Simulation summary

When the BeTe(001)–IrSi interface is calculated with r2SCAN, the interface energy is 1.63 J/m².

We ran r²SCAN+rVV10 with HSE06 band edges on triclinic HfZrO4(110) [baddeleyite (110)] on top of rhombohedral LiNbO3(11-20) and found that its valence offset (film less substrate) is 0.60 eV and its conduction offset (film less substrate) is 0.93 eV.

We ran r²SCAN+rVV10 with HSE06 band edges on cubic BaS(100) on top of hexagonal SrAgP(10-12) and found that its valence offset (film less substrate) is -2.84 eV and its conduction offset (film less substrate) is -0.72 eV.

When Ta5Si3 on Si(111), with segregated Be is calculated with r2SCAN, the interface energy is 1.24 J/m².